r2SCAN predicts that monoclinic Al1 Ge1 O10 Ru2 Sr2 in P2/c, #13 has a volume of 13 Å³/atom. r2SCAN+rVV10 gives triclinic Ag1 Bi2 Te4 in P1, #1 a volume of 32 Å³/atom.